Calculated properties

crystal; symmetry; case; theory; remark; result; measured
Nb2GaScO8; P-1; SL with (m, n) = (2, 2); HSE; -; computed E_gap 4.96 eV; -
SnCo2Cu; P4/mmm; -; vdW-DF2; -; "density of states within about 0.4 eV of the Fermi energy 1.265 states/eV per atom; spin polarisation in the vicinity of the Fermi level -56.68 %; maximum atom-resolved spin moment 0.799 μ_B"; -
Al2IrCoBe8; P-4m2; SL with (m, n) = (1, 1); GGA-PBEsol; doubtful; conduction-band effective mass 0.22 m_0; -
ordered NdIn0.5Al0.5; P4/mmm; -; r²SCAN; -; V/N 27.8 A^3/atom; -
AlPd2Nb; P63/mmc; -; GGA-PBEsol; -; ΔE_f -0.49 eV atom⁻¹; -
AuAgO2; P2/m; SL with (m, n) = (1, 1); r2SCAN+D3(BJ); doubtful: the gap is so narrow that the bands may be crossed or inverted; computed E_gap 0.07 eV; -
CrInFBrCl; Pmmm; SL with (m, n) = (1, 1); GGA-PBEsol; -; magnetization M 0.80 μB/atom; -
Bi2Se2ICl; P3m1; SL with (m, n) = (2, 2); r2SCAN+D3(BJ); -; "calculated density 6.346 g/cm^3; mean NN distance 2.926 Å; lattice parameter along the a axis 4.163 Å; c lattice constant 25.75 Å; average nearest-neighbor distance around I (CN = 3) 3.243 Å; average nearest-neighbor distance around Cl (CN = 3) 2.934 Å"; -
PtMnSe2S2; P2/m; SL with (m, n) = (4, 4); r2SCAN+rVV10; -; "average nearest-neighbor distance around Se (CN = 3) 2.488 Å; average nearest-neighbor distance around S (CN = 3) 2.391 Å"; -
Al4Y6CdMg; P4/mmm; SL with (m, n) = (2, 2); OFR2; doubtful: it includes the strain energy of another functional's geometry; ΔE_f -0.39 eV atom⁻¹; -
Ag4Mg6SrBa; Pmma; SL with (m, n) = (2, 2); PET-OMat-S (machine-learned potential); -; ΔE_f -0.22 eV atom⁻¹; -
InPdNiCoSb; Pmc21; SL with (m, n) = (2, 2); PET-OMat-S (machine-learned potential); -; V/N 16.8 A^3/atom; -
Pd2Ni2Si; Cmm2; SL with (m, n) = (2, 2); WC; -; density of states within about 0.4 eV of the Fermi energy 0.825 states/eV per atom; -
In3GaSe2S2; Pm; -; PBEsol+D3; doubtful: it includes the strain energy of another functional's geometry; ΔE_f -0.57 eV atom⁻¹; -
Ga4YNdSb2; P4/mmm; SL with (m, n) = (1, 1); GGA-PBEsol; doubtful: the cells may be in different spin or electronic states, so their differences needn't come from the stated change; "calculated density 7.352 g/cm^3; mean NN distance 3.098 Å; lattice parameter along the a axis 4.442 Å; c lattice constant 8.648 Å; average nearest-neighbor distance around Nd (CN = 12) 3.115 Å; average nearest-neighbor distance around Y (CN = 12) 3.112 Å"; -
Heusler Co2MnSi; Fm-3m; -; LDA; -; "density of states within about 0.4 eV of the Fermi energy 0.469 states/eV per atom; spin polarisation in the vicinity of the Fermi level 32.30 %; maximum atom-resolved spin moment 2.789 μ_B"; ordered moment 3.6 μB (L21, for Mn)
FeAlCu2S4; I-4; -; GGA-PBEsol; -; V/N 17.8 A^3/atom; -
Ni2Fe; P-3m1; -; LDA; -; "density of states within about 0.4 eV of the Fermi energy 1.187 states/eV per atom; spin polarisation in the vicinity of the Fermi level -33.36 %; maximum atom-resolved spin moment 2.400 μ_B"; -
Ir5Cu5In2; P2/c; SL with (m, n) = (2, 2); r²SCAN; -; V/N 14.5 A^3/atom; -
ZnZrHfN; Amm2; SL with (m, n) = (1, 1); HSE; doubtful: it includes the strain energy of another functional's geometry; ΔE_f -1.07 eV atom⁻¹; -
MnNb5; Cmmm; -; SevenNet-l3i5 (machine-learned potential); -; bulk modulus K 177 GPa; -
CoTi; Pm-3m; -; r²SCAN; doubtful; magnetization M 0.42 μB/atom; -
GaTiZrC; Pm; SL with (m, n) = (2, 2); GGA-PBEsol; -; V/N 15.0 A^3/atom; -
molybdenum diarsenide; C2/m; -; MACE-MPA-0 (machine-learned potential); -; ΔE_f -0.27 eV atom⁻¹; -